Calculated properties

| compound | space group | system | functional | remark | result |
|---|---|---|---|---|---|
| the reaction Ru(C2H5)Cp(CO)2* + O* → Ru(C2H5)(CO)2* + cyclo[CH(O)CHCHCHCH]* on Ru(10-15) | - | - | harmonic transition-state theory on optB88-vdW//rev-vdW-DF2 | the same calculation in rev-vdW-DF2 missed its lab check on barriers; the saddle is only one stage's, and another may be higher; DFT didn't follow the whole path; the saddle is mainly another motion than the bond's breaking | log10 of the forward reaction rate per site in s⁻¹ at unit coverages and 200 °C -7.5; log10 of the forward reaction rate per site in s⁻¹ at unit coverages and 300 °C -4.0; log10 of the forward reaction rate per site in s⁻¹ at unit coverages and 400 °C -1.5; 300 °C reverse rate constant per site at unit coverages, log10(k/s⁻¹) -8.5 |
| beta-Si3N4 | P63/m | vacancy of Si, charge -3, spin 1/2, about Cs symmetry | PBEsol on HSE06 geometries | - | net unpaired spin on all nitrogen atoms combined 0.94 electrons; net unpaired spin on all silicon atoms combined 0.06 electrons |
| pristine Ge(100) with tilted dimers in a p(2×2) arrangement | - | reaction GeCl4 → GeCl3* + Cl*, in-plane cell area 1.28 nm², pressure of the gas 10 Pa | transition-state theory on rev-vdW-DF2//r²SCAN+rVV10 | this method missed its lab check on sticking probabilities; a lower path may exist | log10 of the site-normalised net rate (s⁻¹) at 150 °C, parallel reactions not considered 2.0; log10 of the site-normalised net rate (s⁻¹) at 250 °C, parallel reactions not considered 1.7; log10 of the site-normalised net rate (s⁻¹) at 350 °C, parallel reactions not considered 1.5; log10 of the site-normalised net rate (s⁻¹) at 450 °C, parallel reactions not considered 1.4 |
| monoclinic HfO2(010) between TiN(001) electrodes with 3.7 more O per nm² | - | O atom (bonded to 1 Nb at 1.94 Å and 2 Hf at 2.05 to 2.24 Å; bonded to the added Nb; 4.3 Å into the monoclinic HfO2(010) from the electrode's outer plane) at Nb on Hf's site (2.9 Å into the monoclinic HfO2(010) from the electrode's outer plane) in a stack | PBEsol ΔSCF on r²SCAN geometries | atoms' shifts narrowly missed their lab check; one small model of the interface | O 1s BE shift vs. the same atom without the defect 0.00 eV; O 1s initial-state shift referenced to the same atom without the defect 0.40 eV; final-state contribution to the O 1s core-level shift relative to the same atom without the defect -0.40 eV |